- dried amorphous SiO$_2$ surface with strained, exposed Si and a free OH density of 1.4 nm⁻², surface Si atom (bonded to 4 O, and to O of the adsorbate; 1.5 Å below the adsorbate-free surface's top heavy atom) beside intact adsorbed BuOH, surface coverage 0.69 nm⁻²: PBEsol ΔSCF on r2SCAN+rVV10 geometries (remark: its lab check passed, but had no case like this; one small patch, and a learned potential made the glass; the surface is metastable, as it has a lower form) core-level Si 2p3/2 binding energy (from the vacuum level of the adsorbate-free surface, calibrated to one measured line) 109.23 eV, core-level Si 2p3/2 binding-energy shift (relative to the substrate's own line) 0.66 eV
- clean (110) facet of W, reaction Mo(CO)6 → Mo(CO)5* + CO* at a full inhibitor layer of butanal (bound by butanal → C4H7O* + ½ H2; 4.0 per nm²), less one molecule per cell,, 10 Pa gas pressure, 1.48 nm² cell: transition-state theory on rev-vdW-DF2//r2SCAN+rVV10 (remark: not checked against measurements; an upper limit; with estimated vibrations) log10 of the reaction probability per collision (250 °C) 0.0
- F-43m SiGe with [Sn_Ge] = 1.5×10²¹ cm⁻³ (6.25% of Ge sites), ordered alloy, neutral dopants in a periodic supercell, undoped r2SCAN lattice parameters, without SOC: TASK on r2SCAN geometries (remark: not checked against measurements) shift of the valence band edge on doping (aligned at the host's cores) 0.052 eV, spectral weight kept by the valence band edge 98 %, share of the valence band edge on Sn 5.9 %, shift of the conduction band edge on doping (aligned at the host's cores) 0.003 eV, spectral weight kept by the conduction band edge 99 %, share of the conduction band edge on Sn 3.8 %
- InGaZnO$_4$ in P2/m, N on the O site (N$_{O}$), cation-ordered model, O sublattice site surrounded by 2 Ga + 2 Zn at 1.99 Å on average, spin moment 1 μB at charge +2 and 2 μB at charge +1, higher-energy local minimum at charge +1: r2SCAN (remark: one charge is never the lowest (negative U); a lower electronic state was found; one charge would lose its carrier to a band; such energies were too low in their lab check) vertical photoionization energy (electron release from charge +1) 0.52 eV, vertical emission energy if radiative (hole capture at charge +1) 1.27 eV
- CH$_3$NC(CH$_3$)NCH/Ru(0001) adsorption system: optB88-vdW//rev-vdW-DF2 (remark: the same calculation in rev-vdW-DF2 missed its lab check) formation energy (against CH4(g), NH3(g) and H2(g)) 3.18 eV
- polar orthorhombic (Pca21) ZrO2 with Ca on 3.12% of the cation sites and compensating vacancies on 1.56% of the O sites, (001) film at -2% biaxial strain, one quasi-random Zr31CaO63 cell, single domain, axis 1 the long one and 3 along the polarization as counted from fluorite: r2SCAN (remark: not checked against measurements) elastic constant C11 412 GPa, elastic constant C22 380 GPa, elastic constant C33 402 GPa, elastic constant C23 145 GPa, elastic constant C13 132 GPa, elastic constant C12 187 GPa
- AlN, Si on the N site (Si$_{N}$), charge 0, spin 1/2, about C1 symmetry, nucleus: Al with 3 N at 1.87 to 1.88 Å and 1 Si at 2.22 Å, 2.22 Å from the atom with the most spin: HSE06 quadrupole coupling eQVzz/h of ²⁷Al -2.30 MHz, field-gradient asymmetry η 0.83, net spin on the atom (in its Voronoi cell) 0.011 electrons, net s spin on the atom (in its PAW sphere) -0.002 electrons, net p spin on the atom (in its PAW sphere) -0.002 electrons, net d spin on the atom (in its PAW sphere) 0.003 electrons
- amorphous oxide of Ga and Zn in the atomic ratio 1:1, metal with a share of the trapped electrons at an O vacancy holding one H (charge -1; with two electrons trapped on metals): r2SCAN (remark: such values missed their lab check; a learned potential made the glass; most sites are probably less stable than at charge +1) size of the quadrupole coupling C_Q of ⁶⁷Zn (mean over 4 sites where that is Zn) 30.1 MHz, size of the quadrupole coupling C_Q of ⁶⁷Zn (lowest of 4 sites where that is Zn) 20.4 MHz, size of the quadrupole coupling C_Q of ⁶⁷Zn (highest of 4 sites where that is Zn) 46.0 MHz, scatter (1σ) of the size of the quadrupole coupling C_Q of ⁶⁷Zn (over 4 sites where that is Zn) 12.1 MHz, size of the quadrupole coupling C_Q of ⁷¹Ga (mean over 8 sites where that is Ga) 23.7 MHz, size of the quadrupole coupling C_Q of ⁷¹Ga (lowest of 8 sites where that is Ga) 15.7 MHz